Computed values

crystal	space group	theory	result
Y2RhTe	R3m	r2SCAN+rVV10	ε2^inter(0.5 eV) 0.05; ε2^inter(0.75 eV) 3.7; ε2^inter(1 eV) 7.6; ε2^inter(1.25 eV) 13; ε2^inter(1.5 eV) 16; ε2^inter(2 eV) 9.6
C4H8CuO6	P-1	r2SCAN+rVV10	convex hull distance ΔE_hull 92 meV atom⁻¹; cohesive energy per atom 4.52 eV/atom; mass per unit volume 2.04 g/cc
SiTe2	No. 14	r2SCAN+rVV10	mh* at 3° from [10−1] 0.47 m0; effective mass of holes in the b direction 0.83 m0; mh* at 3° from [101] 0.88 m0
GaMo4Se8	F-43m	r²SCAN	abs(CQ) for Mo 1.35 MHz; highest ν_NQR(Mo) 0.383 MHz
GaLaSe2	No. 5	r2SCAN+rVV10	density of states effective mass for electrons 0.34 m0; effective density of states in the conduction band at 300 K 5e+18 per cm³; energy distance from the lowest conduction band to the next 1.16 eV; mh 0.39 m0; density-of-states mass md* for holes 2.0 m0; valence band effective density of states Nv at 300 K 6.9e+19 per cm³
AgS5Se	No. 2	r2SCAN+rVV10	⟨q_Bader⟩(Ag) 0.46 e; ⟨q_Bader⟩(Se) -0.10 e; ⟨q_Bader⟩(S) -0.07 e
NP-LaPdSn	-	r²SCAN	reflectance at 450 nm 44 %; reflectance at 550 nm 48 %; reflectance at 633 nm 43 %; reflectance at 650 nm 43 %
CrMgS4Sc	No. 74	r²SCAN	Néel temperature 43 K; mean-field estimate of the ordering temperature 87 K; TCW 47 K; magnon energy bandwidth 31 meV; spin-wave velocity along the fastest direction 3.4 km/s; smallest spin wave velocity 1.5 km/s
AlN2Zr3	No. 194	r²SCAN	real part of the dielectric function at 633 nm -7.0; imaginary permittivity ε″ at 633 nm 33
MgTa2Pt9	P4/mmm	r²SCAN	elastic constant C11 374 GPa; elastic constant C12 186 GPa; elastic constant C13 187 GPa; elastic constant C33 355 GPa; elastic constant C44 132 GPa; elastic constant C66 136 GPa
Ca2In3Sn3	No. 47	r²SCAN	elastic constant C44 12.9 GPa; elastic constant C55 19.0 GPa; elastic constant C66 17.0 GPa
La6ReO12	R-3	r²SCAN	absolute difference between majority- and minority-spin VBM energies 2.12 eV; width of the fully spin-polarized energy window above the CBM 0.31 eV